Within HSE06 ΔSCF on r2SCAN+rVV10 geometries, a C atom (bonded to H and 2 C; one of 5 alike) of intact adsorbed PhSH on hydroxyl-covered monoclinic HfO<sub>2</sub>(-111) with OH densities of 2.3 nm⁻² (terminal) and 2.3 nm⁻² (bridging) (adsorbed at an areal density of 0.76/nm²) (remark: not checked against measurements) is found to have a core-level C 1s binding-energy shift (relative to C bonded to H and 2 C in gaseous PhSH, a mean over 5 such atoms) of -0.52 eV.

A C atom (bonded to 2 H, O and C; one of 4 alike) of intact adsorbed Si(OEt)4 on bare Ge(100) slab with p(2×2) dimer buckling (adsorbed at an areal density of 0.78/nm²) was studied in PBEsol ΔSCF on r2SCAN+rVV10 geometries (remark: not checked against measurements), where its shift in C 1s binding energy relative to C bonded to 2 H, O and C in gas-phase Si(OEt)4 (TEOS) equals -0.32 eV.

A C atom (bonded to 3 C) of intact adsorbed Ru(EtCp)2 on clean c-TaN(100) with a distorted structure (adsorbed at an areal density of 0.65/nm²) was studied in PBEsol ΔSCF on r2SCAN+rVV10 geometries (remark: not checked against measurements; the thin slab distorts; the surface is metastable, as it has a lower form; a lower magnetic state wasn't used; partly dissociated, with a bond stretched by over 18%; the slab is probably too thin, so it may be 0.4 eV off; a bond of the surface opens), where its core-level C 1s binding-energy shift (relative to C bonded to 3 C and Ru in gaseous Ru(EtCp)2, after adding the adsorbate-free surface's work function) equals -2.36 eV.

Within HSE06 ΔSCF on r2SCAN+rVV10 geometries, a C atom (bonded to 3 H and C) of intact adsorbed EtCOOH on hydroxylated monoclinic ZrO2(-111), with 4.5 bridging OH per nm² (coverage 0.75 per nm²) (remark: not checked against measurements; at best metastable, as a reacted form is lower; a bond of the surface opens) is found to have a C 1s binding energy shift referenced to gas-phase C2H5COOH (C bonded to 3 H and C) of -1.01 eV.